Simulation summary

Compound; Space group; System; Functional; Remark; Result
decomposition of surface-bound CH₂CHCO to surface-bound CHCHCO and hydrogen adatom on Ni(111); -; -; harmonic transition-state theory on r2SCAN+rVV10//rev-vdW-DF2; the same calculation in rev-vdW-DF2 missed its lab check on barriers; "log10(k1/s⁻¹), forward step, T = 200 °C 9.8; log10(k1/s⁻¹), forward step, T = 300 °C 10.4; log10(k1/s⁻¹), forward step, T = 400 °C 10.8; log10(k_rev/s⁻¹) at 300 °C, per site at unit coverages 7.8"
non-crystalline In-Zn oxide of metal composition In:Zn = 1:5; -; "O atom (neighbours Zn at 1.96 Å (which has 4 O), Zn at 1.98 Å (4 O), Zn at 2.13 Å (4 O), In at 2.17 Å (5 O); 2.84 Å from the defect) at an O vacancy (charge 0; the missing O was bonded to 4 Zn; nearest metals Zn at 1.7 Å, Zn at 1.9 Å, Zn at 2.1 Å, Zn at 2.8 Å and Zn at 2.9 Å), spectral broadening 1 eV, measured ZnO peak used as the energy calibration standard"; r2SCAN with half a core hole; "such values missed their lab check; a learned potential made the glass; it may ionize in a larger cell"; "O K-edge XANES onset energy at σ = 0.25 Mb 531.48 eV; O K-edge XAS centroid (528–548 eV) 538.40 eV; 1st peak energy in O K-XANES (of 5 peaks) 532.8 eV; energy of the 2nd of 5 peaks in the O K-edge XANES 534.5 eV; position of the 3rd of 5 oxygen K-edge X-ray absorption peaks 537.7 eV; 4th peak energy in O K-XANES (of 5 peaks) 542.6 eV"
Si(001)-2×1 with the top layer replaced by Ge, clean elsewhere; -; band of the Si-H stretch of SiH bonded to two Ge and Si (one mode per cell) at the reacting site after the step SiH2* → SiH* + H* (bridging neighbouring atoms of two dimers in one row (Ge and Ge)), cell area 2.4 nm²; r2SCAN+rVV10; the product may have lower forms; "mean bond distance of the stretching bonds 1.507 angstrom; Cartesian interatomic force constant along the bond 15.1 eV/Å²"
a shorted capacitor of polar (Pca21) Hf0.5Zr0.5O2 (001) between Si-ended CoSi2(001) electrodes; -; 8 cation planes thick, ordered alloy, fluorite-type CoSi2 strained to fit the film, abrupt single-domain model, polarization counted from cubic fluorite, with 1/2 O removed and 1/2 F added for each outermost cation at its top interface, polarized away from the top interface, at the interface that the polarization points toward; r2SCAN+rVV10; "not checked against measurements; the electrode is strained by up to 5.1%"; "d_int (last cation plane of the film to first plane of the electrode) 2.30 angstrom; buckling Δz of the first electrode plane 0.07 angstrom; electrode Bader charge (half nearest the interface) 1.49 e/nm²; average Bader charge of the film's outermost O atoms -1.49 e; maximum protrusion of film oxygen beyond the film's outermost cations 0.61 angstrom"
zincblende Ge₀.₅Si₀.₅; -; tantalum substitutional on silicon (Ta_Si), each chemical potential set to the energy per atom of the pure element; DFT-HSE06; "a hybrid suits this metal reservoir poorly; not checked against measurements"; ΔEf(q = -1) with the Fermi energy at the VBM 4.08 eV
rearranged form of amorphous SiO2 with F; -; recoil ejection of SiF from the surface, kick along the outward normal to the group SiF as a whole, which has 3 Si-O bonds to the surface and whose Si lies 1.22 Å below the highest atom, 1.45 nm² cell at 0 K; r2SCAN molecular dynamics; "not checked against measurements; a learned potential made the glass"; outward translational energy of desorbed SiFO (estimated, 23.14 eV recoil) 0.83 eV
gaseous Hf(NMe2)(OMe); -; name: (dimethylamido)(methoxo)hafnium; binary-encounter-Bethe (BEB) theory on G0W0 levels//ωB97X-D3(BJ); not checked against measurements; "maximum total EI cross section 19.7 Å²; electron energy at the ionization cross section maximum 68 eV"
InSb (F-43m) at a substitutional Cd doping level of 9.0×10²⁰ cm⁻³ (In-site dopant fraction x = 6.25%); -; periodically arranged neutral impurities, cell dimensions from r2SCAN+rVV10 for the undoped crystal, no spin-orbit interaction; HSE06 on r2SCAN geometries; not checked against measurements; "zone-folding-corrected Fermi velocity ratio vF(doped)/vF(undoped band) 1; fraction of spectral weight remaining in the unfolded band at the Fermi surface (FS) 91 %; site-projected band weight on Cd (Fermi surface) 2.6 %; band weight on replaced host atom (undoped, at FS) 1.3 %"
CH₃CH(CH₃)OH* decomposition to CH₃CH(CH₂)OH* and H* on the (110) face of molybdenum carrying 2.3 acetylacetonate groups per square nanometer; -; 1.75 nm² cell, acac: acetylacetonate; harmonic transition-state theory on optB88-vdW//rev-vdW-DF2; "the same calculation in rev-vdW-DF2 missed its lab check on clean surfaces' barriers; the layer has a lower arrangement that the search missed; may be too fast, as any rise to the separated fragments isn't counted"; "log10(k1/s⁻¹), forward step, T = 200 °C 3.5; log10(k1/s⁻¹), forward step, T = 300 °C 5.1; log10(k1/s⁻¹), forward step, T = 400 °C 6.3"
Ge; -; cobalt on a lattice site (Co_Ge), at the measured lattice, charge -1, spin 1, about C3v symmetry, nucleus: Ge with 1 Co at 2.39 Å and 3 Ge at 2.44 to 2.46 Å, 2.39 Å from the atom with the most spin; DD-PBE0 on HSE06 geometries; "a mean over unlike nuclei or directions; sensitive to the k-mesh"; Voronoi spin population of the atom -0.056 electrons
dissociation of Si₃H₈* into SiH₃SiH₂* and SiH₃* on the Co/Si-terminated CoSi(100) surface precovered with 13.7 Si atoms per nm²; -; surface cell area 1.17 nm²; harmonic transition-state theory on rev-vdW-DF2; this method missed its lab check on clean surfaces' barriers; "log10(k1/s⁻¹), forward step, T = 200 °C 2.6; log10(k1/s⁻¹), forward step, T = 300 °C 4.3; log10(k1/s⁻¹), forward step, T = 400 °C 5.5; log10(k_rev/s⁻¹) at 300 °C, per site at unit coverages -6.3; reactive sticking coefficient at 300 °C (log10) -7.5"
non-crystalline Ga-Zn oxide of metal composition Ga:Zn = 5:1; -; O atom (bonded to 3 Ga at 1.82 to 2.04 Å), no defects, quench #7; LAK on r2SCAN geometries; "such values missed their lab check; a learned potential made the glass"; oxygen-17 quadrupolar coupling C_Q 4.52 MHz
Hf at the coincidence interface of Rh(111) with Ti-terminated TiN(111); -; one solute atom per 1.00 nm², matched at 16:13 surface cells, rotated by 13.9°, TiN strained by -0.4% and -0.4%; DFT-r2SCAN; "not checked against measurements; an idealized interface, with no sites tried inside the TiN"; solute binding energy at the most stable site relative to a substitutional site in bulk Rh, negative if bound 0.07 eV
monoclinic (P21/c) ZrO2 with Ga on 6.25% of the cation sites and compensating vacancies on 1.56% of the O sites; -; clamped to the polar phase's (001) plane at -2% biaxial strain, in its own lowest orientation, one quasi-random Zr30Ga2O63 cell; DFT-PBEsol; not checked against measurements; energy above the polar Pca2_1 film -36.4 meV per formula unit
monoclinic ZrO2; P21/c; Sr on Zr's site next to a vacancy of O, charge 0, on the O site with 3 Zr at 2.05 to 2.16 Å, atom: O with 2 Zr at 1.96 to 2.07 Å and 1 Sr at 2.28 Å, 2.3 Å from the defect; HSE06 ΔSCF on r2SCAN geometries; such values missed their lab check; "ΔEB(O 1s) relative to the same site in the perfect lattice -0.62 eV; O 1s BE shift referenced to the mean over O sites in the pristine host -0.87 eV"
the aqueous cleavage of the Ge-O bond of Ge(OH)3-OSiH3 (a cluster model of SiGe's oxide) by H3PO4; -; 2 further explicit waters, etchant at 1 mol/L, an alternative to the lowest path found, associative path; r2SCAN-D4/SMD//B3LYP-D4; this method missed its lab check; activation free energy at 25 °C (largest rise from the reactants or any earlier minimum) 33.5 kJ/mol
amorphous multicomponent oxide with In, Ga and Zn cations in a mole ratio of 3:2:1; -; Zn atom (bonded to 4 O at 1.98 to 2.07 Å), no defects, quench #8; r2SCAN with semicore states; "such values missed their lab check; a learned potential made the glass"; C_Q (e²qQ/h) of ⁶⁷Zn 20.0 MHz
nitrogen on the oxygen site near the interface of a-HfO₂ on a-In₃GaZn₂O₈; -; distance to interface 1 = 0.5 Å, in a-HfO₂, nearest neighbors 2 × Hf, 1 × In, 1 × Zn; DFT-HSE06; one site in one model; "net spin polarization N↑ − N↓ in charge state +3 0.00 Bohr magnetons; shortest interatomic distance from the N atom to a bonded neighbour, O, charge state +3 1.420 angstrom; IAO partial charge on N (charge state +3) -0.19 e"
fourth transition state in the aqueous cleavage of the Si-N bond of SiF2-NH in the ring SiF2NH(SiH2NH) (a cluster model of silicon nitride) by water (helped by H3PO4); -; "3 further explicit waters, etchant at 1 mol/L, associative path; at this point: H transfer"; B3LYP-D4/C-PCM; -; "Si–N distance to the leaving group 1.800 angstrom; modulus of the imaginary frequency ωi 561 cm-1"
wurtzite CdSe (P6₃mc) containing 1.1×10²¹ cm⁻³ of Al on the Cd site (6.25% substitution); -; periodically arranged neutral impurities, cell dimensions from r2SCAN+rVV10 for the undoped crystal, no spin-orbit interaction; HSE06 on r2SCAN geometries; not checked against measurements; Fermi level relative to the conduction band minimum of the undoped host at the same electron concentration with a jellium background 1.591 eV
amorphous In-Ga oxide (In:Ga = 1:2); -; In atom (bonded to 5 O at 2.09 to 2.18 Å), defect-free, quenched sample 5; r2SCAN with semicore states; "such values missed their lab check, which had only other elements; a learned potential made the glass"; ¹¹⁵In quadrupolar coupling constant C_Q 198 MHz
amorphous InGaZnO4; -; "Zn atom (bonded to 4 O; 3.67 Å from the defect) at an O vacancy holding one H (charge -1; as H on metal; the missing O was bonded to 2 Ga and 1 Zn; nearest metals Ga at 1.5 Å, Ga at 1.5 Å, Zn at 2.0 Å, Zn at 3.8 Å and In at 3.8 Å)"; DFT-r2SCAN; "such values missed their lab check; a learned potential made the glass; metals trap two of the electrons, and in HSE06 such forms are almost never as stable as charge +1"; "C_Q (e²qQ/h) of ⁶⁷Zn 30.3 MHz; asymmetry ηQ of the quadrupole coupling tensor 0.69"
diffusion of the O vacancy along the Σ5 (310)[001] symmetric tilt grain boundary in rock-salt MgO; -; charge state of the defect: +2; DFT-HSE06; "the same calculation in r2SCAN missed its lab check; no finite-size charge correction"; "migration barrier Em, [001] direction 1.53 eV; migration barrier Em, [13̄0] direction 2.14 eV; excess migration barrier over bulk for the easiest direction -0.64 eV"
fluorinated monoclinic HfO2(-111), with 18.3 F per nm², after adding 6.1 HF per nm²; -; one impact of a neutral 25 eV Ar atom, normally incident, aimed 1.12 Å from H at depth 2.2 Å and 0.58 Å from O at depth 2.9 Å, substrate temperature 0 K, depths relative to the highest substrate atom, negative above it; r2SCAN molecular dynamics; one trajectory, not a mean; "projectile nearest-neighbour distance after 36.7 fs 2.06 angstrom; projectile nearest-neighbour distance after 42.7 fs 1.65 angstrom; projectile nearest-neighbour distance after 48.3 fs 1.72 angstrom; projectile nearest-neighbour distance after 81.4 fs 2.27 angstrom; projectile nearest-neighbour distance after 158.7 fs 2.40 angstrom; projectile nearest-neighbour distance after 224.4 fs 2.73 angstrom"